r²SCAN+rVV10 gives monoclinic ZrY2CaS6 (space group C2/m, No. 12) a bulk elastic modulus of 46 GPa.
DFT-r2SCAN gives cubic nickel beryllide (space group Pm-3m, No. 221) a bulk elastic modulus of 199 GPa.
DFT-PBEsol predicts that tetragonal NaSiTe2 (space group P-42_1c, No. 114) has a bulk elastic modulus of 10 GPa.
r²SCAN+rVV10 predicts that rhombohedral InKTe2 (space group R-3m, No. 166) has a bulk elastic modulus of 32 GPa.
DFT-r2SCAN gives trigonal Ti9CsB12Sb6 (space group P-31m, No. 162) a bulk elastic modulus of 76 GPa.
DFT-r2SCAN gives rhombohedral Al2Be7C2N4 (space group R-3c, No. 167) a bulk elastic modulus of 205 GPa.
DFT-r2SCAN gives Na4Cu6Mg2As4SeS12 (space group I-42m) a bulk elastic modulus of 39 GPa.
r²SCAN+rVV10 predicts that orthorhombic Sn2AlCuP4 (space group Pmn2_1, No. 31) has a bulk elastic modulus of 83 GPa.
DFT-r2SCAN predicts that Li3Mg2NbO6 (space group Fddd) has a bulk elastic modulus of 126 GPa.
r²SCAN+U+rVV10 predicts that triclinic Co12BO26H25 (space group P1, No. 1) has a bulk elastic modulus of 25 GPa.
DFT-r2SCAN gives Tb2Tc3Ga (space group R-3m) a bulk elastic modulus of 152 GPa.
r²SCAN+rVV10 gives monoclinic CdMgSb4SiBr8 (space group Cm, No. 8) a bulk elastic modulus of 15 GPa.